- bare Ru(0001) surface, (dimethylamino)trimethylsilane adsorbed, surface cell area 1.01 nm²: r2SCAN+rVV10 shortest distance from the molecule's N to the surface's Ru 2.35 Å, maximum adsorption-induced Si–N bond stretching in the molecule 5 %, net QTAIM (Bader) charge of the adsorbed species 0.03 e